formula	space group	case	functional	result
Ti2CdPb	Imma	-	PET-OMAD-S (machine-learned potential)	isotropic shear modulus μ (Hill approximation) 38.19 GPa; Hill-averaged Young's modulus 101.0 GPa; highest Γ-point phonon frequency of the simulation cell 239.3 1/cm; energy relative to the ordered Pmmm structure -9.752 meV per atom
InAlAsSb	R3m	fixed InGaAsSb cell	LDA	isotropic shear modulus μ (Hill approximation) 30.02 GPa; Hill-averaged Young's modulus 77.08 GPa; elastic stiffness constant C11 106.0 GPa; elastic stiffness constant C12 39.34 GPa; elastic stiffness constant C13 32.76 GPa; elastic stiffness constant C33 112.6 GPa